DFT results

a Σ5 twist (100) grain boundary in Cu was studied in r2SCAN (VASP, on a learned potential's structure, cutoff ev: 450, mesh ang: 45), where its grain boundary energy equals 0.827 J/m².
a Σ13(320) grain boundary in Mo was studied in LDA (VASP, on a learned potential's structure, mesh ang: 36), where its grain boundary energy equals 1.929 J/m².